non-crystalline InGaZnO4 formed by cooling at 3 kelvin per picosecond, Ga atom (bonded to 4 O; 2.00 Å from the defect) at an O vacancy (charge +2; the missing O was bonded to 2 Ga and 1 Zn; nearest metals Ga at 1.9 Å, Zn at 1.9 Å, Ga at 2.0 Å, Zn at 3.2 Å and Zn at 3.3 Å) / DFT-r2SCAN (remark: not checked against measurements; a learned potential made the glass; without the cell's charged background, about 0.2 eV higher per unit of positive charge; with the core hole its sign may differ) / ΔEB(Ga 1s, initial state) with respect to the pristine-film Ga average -0.19 eV / Ga 1s binding energy shift in the initial-state approximation, relative to the same atom without the defect 0.08 eV